r²SCANh run on orthorhombic Cs3Na6SbAs2O12 in I222, orthorhombic, shear strain of +4.5% between the [010] and [001] directions finished: calculated min. direct gap = 4.365 eV
HSE06 run on trigonal Pb3STe2 in P-3m1, trigonal finished: calculated min. direct gap = 1.087 eV
HSE06 run on rhombohedral BaBi2HfO6 in R3, rhombohedral, shear strain of +1.5% between the [0001] and [1-100] directions finished: calculated min. direct gap = 4.181 eV, strain energy = 0.135 meV atom⁻¹, shear stress τ = 0.107 GPa
DD-r²SCANH run on K4NiPdS4 in C2/m, -2.4% biaxial strain in the (001) plane finished: calculated min. direct gap = 3.087 eV